Computed values

| Formula | Space group | Theory | Calculated lowest direct bandgap [eV] | Bandgap calculated with spin–orbit coupling (SOC) [eV] | Crystallographic density Dx [g/cc] | Decomposition energy ΔEd (compound minus competing phases) [meV/atom] |
|---|---|---|---|---|---|---|
| trigonal Cu₆Ge₂HI₆Br | P3m1 | HSE06+D3 | 0.99 | 0.72 | 5.78 | 57 |